Calculated properties

With TASK, we obtain for O vacancy with 2 added H atoms near the monoclinic HfO₂(001)/amorphous SiO₂ interface (d = 0.2 Å from interface 1 into m-HfO₂) (remark: one site in one model; a metastable level in HSE06; includes a wider rearrangement of the stack; the same calculation in HSE06 missed its lab check) a CTL (+1/0) relative to the m-HfO₂ VBM of 2.29 eV.